Calculated properties

Compound  Symmetry  Theory  Isotropic shear modulus μ (Hill approximation) [GPa]  E_VRH [GPa]  Elastic modulus C11 [GPa]  Elastic modulus C12 [GPa]  Elastic modulus C13 [GPa]  Elastic modulus C33 [GPa]
tetragonal AuCu5Ga2  I4/mmm, No. 139  MACE-MPA-0 (machine-learned potential)  39.50  107.5  185.9  86.58  114.9  149.6
rhombohedral ordered Cs1.5Na1.5As  R-3m, No. 166  DFT (PBEsol)  4.44  11.85  18.43  6.83  8.27  24.89